| Compound | Space group | Case | Method | Remark | Result |
|---|---|---|---|---|---|
| MnP-type FeP | Pnma | - | DFT-PBEsol | - | longest P–neighbour distance in the first coordination sphere 2.571 angstrom |
| C1 Si3 | P-4m2 | - | DFT-PBE | - | lattice parameter along the a axis 3.440 angstrom; c-axis lattice parameter 5.028 angstrom; ρ_calc 2.687 g/cm3; mean nearest-neighbour (NN) spacing 2.068 angstrom; min. Si–1NN distance 1.997 angstrom; longest Si–neighbour distance in the first coordination sphere 2.282 angstrom |
| Rh1 Ru3 | P-6m2 | - | DFT-PBE | - | elastic stiffness c13 162.7 GPa; elastic stiffness c33 582.4 GPa; elastic stiffness c44 140.7 GPa; Hill-averaged Poisson ratio 0.263; vL (polycrystal) 6.525 km s⁻¹; transverse elastic wave velocity in the polycrystal 3.700 km s⁻¹ |
| Mg2 Pd1 Zn1 | Fm-3m | - | PET-OMat-S (machine-learned potential) | - | average volume per atom 16.8 Å^3/atom |
| Cr1 Ge1 Te3 | - | two-dimensional (2D) nanosheet, in-plane εxx = εyy = +3.2% | rSCAN | - | highest spin magnetic moment among all atomic sites 3.285 Bohr magnetons |
| Ag2 Cr3 Ni1 O8 | R-3m | - | PBE+U | - | highest spin magnetic moment among all atomic sites 2.830 Bohr magnetons |
| Al1 Fe2 Mo1 | I4/mmm | -1.5% biaxial strain parallel to (001) | DFT-PBE | - | lattice parameter along the a axis 4.130 angstrom; c-axis lattice parameter 5.828 angstrom; ρ_calc 7.836 g/cm3; mean nearest-neighbour (NN) spacing 2.528 angstrom; min. Mo–1NN distance 2.528 angstrom; longest Mo–neighbour distance in the first coordination sphere 2.528 angstrom |
| Ga6P4AsSb | Cm | - | revPBE | doubtful: it includes the strain energy of another functional's geometry | enthalpy of formation -0.32 eV per atom |